Calculated properties

Task: estimate the r2SCAN result for substitutional Si on the Al site in RuCuAl2 (space group P4/mmm) (1 of 16 replaced).
Answer: substitution energy 0.72 eV

Q: What does rev-vdW-DF2 give for substitutional Br on the Se site (next to 3 Ge) in GeSb2Se4 (space group R3m) (1 of 16 replaced)?
A: The substitution energy is -0.33 eV.

Task: estimate the PET-MAD-S 1.6 (machine-learned potential) result for substitutional Y on the Mg site in MgZn2O3 (space group I-4m2) (biaxial ε∥ = -2.4% on (001), doping level 1/5).
Answer: substitution energy -0.98 eV

Q: What does PET-OMat-S (machine-learned potential) give for substitutional Nb on the Zr site (site 1 of 3) in Zr5TiN6 (space group Pmmm) (1 of 10 replaced)?
A: The substitution energy is 1.61 eV.

Task: estimate the r2SCAN result for substitutional W on the Mo site (site 1 of 2) in MoN (space group P6_3/mmc) (biaxial ε∥ = -0.8% on (0001), doping level 1/16).
Answer: substitution energy 0.19 eV

Q: What does PBE give for substitutional P on the C site in Ti3C2F (space group P-4m2) (1 of 8 replaced) (remark: doubtful: it includes the strain energy of another functional's geometry)?
A: The substitution energy is -0.39 eV.

Task: estimate the r2SCAN result for K at a substitutional site in body-centered cubic Rb (1 of 32 replaced).
Answer: substitution energy 0.02 eV

Q: What does PET-OMAD-S (machine-learned potential) give for substitutional Bi on the Sn site in Cu3Sn (space group P6_3/mmc) (1 of 6 replaced)?
A: The substitution energy is 0.77 eV.

Task: estimate the SCAN result for substitutional Ga on the Hg site in L10 PdHg (1 of 16 replaced) (remark: doubtful: it includes the strain energy of another functional's geometry).
Answer: substitution energy -0.54 eV

Task: estimate the PBE+D3(BJ) result for substitutional Nb on the Sn site (site 3 of 3) in Sn3PtSe8 (space group P2/m) (1 of 6 replaced).
Answer: substitution energy -0.82 eV

Task: estimate the PBE result for substitutional Te on the I site (3-fold site) in YPd3N2I2 (space group Cc) (1 of 8 replaced).
Answer: substitution energy 0.75 eV

Task: estimate the PBE result for Sb substituting for Si (site 2 of 3) in a sheet of Si3H (1 in 24) (remark: doubtful: it includes the strain energy of another functional's geometry).
Answer: substitution energy 1.23 eV

Task: estimate the PBEsol result for substitutional S on the N site (next to 2 Ge and 1 Si) in ordered Ge1.5Si1.5N4 (space group R3) (1 of 16 replaced) (remark: doubtful: it includes the strain energy of another functional's geometry).
Answer: substitution energy 3.91 eV

Task: estimate the PET-OMat-S (machine-learned potential) result for Au substituting for Li in LiPt3CdZn3 (space group P-4m2) (1 in 4).
Answer: substitution energy 1.21 eV

Task: estimate the LDA result for substitutional Mn on the Co site (site 1 of 3) in RuCo5Al6 (space group P4/mmm) (1 of 10 replaced) (remark: doubtful: it includes the strain energy of another functional's geometry).
Answer: substitution energy 1.28 eV

Task: estimate the LAK result for substitutional Y on the K site in Laves phase KBi2 (1 of 8 replaced) (remark: doubtful: it includes the strain energy of another functional's geometry).
Answer: substitution energy 2.08 eV

Task: estimate the r2SCAN result for substitutional In on the Sn site in Pb2SnSe3 (space group P-3m1) (1 of 4 replaced) (remark: doubtful: it includes the strain energy of another functional's geometry).
Answer: substitution energy 0.02 eV

Q: What does PBEsol give for substitutional As on the Si site in TiSi (space group Cmmm) (biaxial ε∥ = +0.8% on (010), doping level 1/16)?
A: The substitution energy is 0.15 eV.

Q: What does PBE+D3(BJ) give for substitutional Br on the S site in rocksalt BaS (1 of 16 replaced) (remark: doubtful: it includes the strain energy of another functional's geometry)?
A: The substitution energy is 0.50 eV.

Task: estimate the PBE result for substitutional Ga on the Be site in BeGeAs2 (space group R3m) (1 of 7 replaced).
Answer: substitution energy -0.05 eV

Q: What does r2SCAN+D3(BJ) give for substitutional S on the Se site (next to 1 In and 2 Sb) in InSb3Se2Te4 (space group P1) (1 of 6 replaced) (remark: doubtful: it includes the strain energy of another functional's geometry)?
A: The substitution energy is 0.01 eV.

Q: What does LDA give for substitutional Ge on the In site in YScInN3 (space group Imm2) (1 of 5 replaced) (remark: doubtful: it includes the strain energy of another functional's geometry)?
A: The substitution energy is 0.96 eV.

Q: What does PET-OMat-S (machine-learned potential) give for substitutional vanadium on the Zr site in AuBe5-type ZrNi5 (1 of 4 replaced)?
A: The substitution energy is 1.88 eV.

Task: estimate the MACE-MPA-0 (machine-learned potential) result for substitutional Pt on the Ni site in Nb4NiSi (space group P4/mcc) (1 of 4 replaced).
Answer: substitution energy -0.57 eV